crystal  space group  system  method  remark  result
TaSn3Se6Te2  P-6m2  -  r²SCAN+D3(BJ)  -  density of states within about 0.4 eV of the Fermi energy 0.456 states/eV per atom
CdZnTe2  R3m  -1% biaxial strain in the (0001) plane  optB88-vdW  -  E_strain 1.385 meV atom⁻¹; average in-plane stress (σ_xx + σ_yy)/2 (tensile > 0) -0.689 GPa
MnPtCu2  P4/mmm  pressurized to 2.5 GPa  DFT (PBEsol)  -  volume 12.7 Å³ per atom
Fe3Cu4  R3  +4.5% biaxial strain in (10-10), no Poisson relaxation  DFT (PBEsol)  doubtful  E_strain 49.43 meV atom⁻¹